Calculated properties

With r2SCAN meta-GGA, we obtain for YScZn10 (space group Pmmm) a ΔH$_f$ of -0.3 eV/atom.